SnSSe (Se-Sn-S from the bottom) on HfSe2 bilayer in AbC CbA stacking, sites lettered from the bottom, anions in capitals, strained to a common lattice by optB86b-vdW (remark: not checked against measurements; sensitive to the choice of valence shells) -> total energy relative to the AbC AcB stacking 79.05 meV per unit cell, interlayer separation measured between the facing planes of atoms 3.659 Å
SnSSe(Se-Sn-S)/ZrSe2, halfway between AbC AcB and AbC BaC, SnSSe on top and its atoms listed from the bottom, sites lettered from the bottom, anions in capitals, strained to a common lattice by r2SCAN+rVV10 (remark: not checked against measurements) -> total energy relative to the AbC AcB stacking 21.68 meV per unit cell, interlayer separation measured between the facing planes of atoms 3.264 Å, dipole potential step (upper vacuum relative to lower vacuum) -265.9 mV
a bilayer of PtSSe (S-Pt-Se from the bottom) on SnS2 midway between AbC AcB and AbC BaC stacking, sites lettered from the bottom, anions in capitals, strained to a common lattice by DFT (LDA) (remark: not checked against measurements) -> total energy relative to the AbC AcB stacking 17.61 meV per unit cell, interlayer separation measured between the facing planes of atoms 2.845 Å, dipole potential step (upper vacuum relative to lower vacuum) 571.7 mV
antiparallel bilayer of CdI2-type ZnBr2 on HfSe2 with AbC BaC stacking, sites lettered from the bottom, anions in capitals, strained to a common lattice by r2SCAN+rVV10 (remark: not checked against measurements) -> total energy relative to the AbC AcB stacking 7.88 meV per unit cell, interlayer separation measured between the facing planes of atoms 3.282 Å, dipole potential step (upper vacuum relative to lower vacuum) 52.4 mV, interlayer breathing mode of rigid layers 27.0 cm^-1, net number of electrons transferred per unit area from the lower layer to the upper layer -1.20 ×10¹² cm⁻²
an antiparallel bilayer of MgBr2 midway between AbC AcB and AbC BaC stacking, sites lettered from the bottom, anions in capitals by optB86b-vdW (remark: not checked against measurements; sensitive to the choice of valence shells) -> total energy relative to the AbC AcB stacking 11.17 meV per unit cell, interlayer separation measured between the facing planes of atoms 3.362 Å